Formula & Symmetry & Theory & Average volume per atom [Å3/atom] \\
\hline
GaNaSe2 & I4/mcm, #140 & r2SCAN+rVV10 & 22.6 \\